First-principles data

PBEsol predicts that the (110) surface of InGaBi2 (C2/m) (8.5 Å film) has a surface energy of 0.5 J/m².